Task: estimate the revPBE result for a neutral Se-site vacancy (3-fold site) in a sheet of Sb2 Se2 Te1 (in-plane strain ε$_{xx}$ = ε$_{yy}$ = +1.5%, 35 atoms per cell, elemental reference states) (remark: doubtful: it includes the strain energy of another functional's geometry).
Answer: formation energy 1.7 eV

Task: estimate the PET-MAD-S 1.6 (machine-learned potential) result for Hf4 N4 Ti1 Zr1 (Pm, #6).
Answer: volume 14 Å³ per atom

Task: estimate the vdW-DF-cx result for Zr substituting for Ti in HfTi2N3 (I4/mmm) (10% Zr).
Answer: density of states within about 0.4 eV of the Fermi level 0.374 states/eV per atom

Q: What does GGA-PBEsol give for Cd2 Mg1 O4 Zn1 (Pm, #6)?
A: The theoretical band gap is 0.5 eV.

Task: estimate the PBE0@PBE result for the (110) surface of rock-salt RbBr (Fm-3m) (14.9 Å film).
Answer: theoretical smallest direct gap 5.622 eV
When bulk RbBr (NaCl structure, Fm-3m) is measured, the band gap is 7.2 eV.

Q: What does SevenNet-0 (machine-learned potential) give for Mg substituting for Li (site 2 of 2) in Li4GeSiS6 (Cm) (1 in 12)?
A: The substitution energy is -0.5 eV.

Task: estimate the GGA-PBEsol result for the zinc-blende InBi(110) surface (4.8 Å thick film).
Answer: ionization potential 4.4 eV

Task: estimate the GGA-PBEsol result for a Sc atom occupying an Y lattice site in F6 Lu1 Y1 (P2/m, #10) (1/4 substitution).
Answer: lattice constant a 4.230 Å, lattice constant b 3.830 Å, lattice constant c 6.650 Å, mean distance from the doped site to its 8 nearest neighbours 2.168 Å and change in volume per atom -2.225 %

Q: What does revPBE give for the (100) surface of Pd2GeSi (Pmn21) (5.2 Å film)?
A: The work function is 4.3 eV.

Q: What does DFT-LDA give for the L12 MnZn$_{3}$(111) surface (Pm-3m, #221) (8.8 Å thick film) (remark: not the ground state)?
A: The work function is 4.5 eV.

Task: estimate the GGA-PBEsol result for a neutral Zr-site vacancy in rock-salt ZrN (N-rich limit, 32-atom supercell).
Answer: formation energy -0.3 eV

Q: What does AM05 give for α-LiAlO$_{2}$?
A: The theoretical smallest direct gap is 6.493 eV.